Simulation summary

With transition-state theory on CCSD(T)//PBE0-D3(BJ) with Lindemann falloff, we obtain for the gas-phase reaction Al(CH3CH(CH2)CH3)2(CH3) → Al(CH3CH(CH2)CH3)(CH3)2 + CH3CHCH2 (remark: the same calculation in ωB97M-V missed its lab check on main-group rates) a log10 of the rate constant in s⁻¹ (300 °C, in 100 Pa of N2) of -1.4.
With rev-vdW-DF2, we obtain for a bilayer of α-In2Se3-type In2S3 (fourfold side down) in AbBcA BaAcB stacking (anion positions in capital letters, lowest atomic plane first) (remark: not checked against measurements; rough, as the gap is nearly or fully closed; a layer's own planes slip at some shifts, so it may keep its form only by symmetry; sensitive to the choice of valence shells) an interlayer spacing between the facing atomic planes of 2.913 Å.
Calculations on a C atom (in CH3; bonded to 3 H, and to Ru of the surface; one of 2 alike) of reacted GaMe3 (split into CH3Ga (on Ru) and 2 × CH3 (on Ru)) on O(2×2)/Ru(0001) surface with hcp-site O at 1/4 ML coverage (coverage = 0.99/nm2) with r2SCAN on r2SCAN+rVV10 geometries (remark: other products may be lower) yield a Bader charge of C (ground state) of -0.24 e, a Bader charge of C (with the core hole, counting its charge) of -1.14 e and an adsorbate's gain of Bader electrons with the core hole (which overstates the charge transfer) of 0.73.
With r2SCAN+SOC + Boltzmann transport with a constant mean free path, we obtain for Rh1 Sn1 in P2₁3 (after r2SCAN structural relaxation) (remark: not checked against measurements) a transverse orbital magnetoresistance Δρ/ρ (averaged over three axes, with field times mean free path at 100 T nm) of 3.1 %, a transverse orbital magnetoresistance Δρ/ρ (averaged over three axes, with field times mean free path at 1000 T nm) of 110 %, a longitudinal orbital magnetoresistance Δρ/ρ (averaged over three axes, with field times mean free path at 100 T nm) of 0.51 % and a longitudinal orbital magnetoresistance Δρ/ρ (averaged over three axes, with field times mean free path at 1000 T nm) of 7.4 %.